First-principles data

According to r²SCAN+rVV10, a Cl atom (bonded to 3 Rh of the surface) of reacted NbCl5 (split into Cl4Nb (on Rh) and Cl (on Rh)) on bare Rh(111) (coverage 1.01 per nm²) (remark: other products may be lower) has a minimum Cl–Rh bond distance to the substrate of 2.37 angstrom, a longest Cl–Rh bond length to the surface of 2.45 angstrom and a height above the topmost non-hydrogen atom of the adsorbate-free surface of 1.8 angstrom.